Mg₂SnS₃ [Immm], V_Sn⁰, 30-atom cell, from the pure elements by PBEsol -> defect formation energy 0.2 eV